Calculated properties

Within RPBE on rescaled r2SCAN geometries, Cl at a vacancy trap on the Ir sublattice of IrO2 in No. 136 (remark: not checked against measurements) is found to have a log₁₀ cv for 50% Cl trapping at 100 °C (cv in vacancies per host atom) of -44.6, a log₁₀ cv for 50% Cl trapping at 400 °C (cv in vacancies per host atom) of -24.7 and a log₁₀ cv for 50% Cl trapping at 800 °C (cv in vacancies per host atom) of -15.4.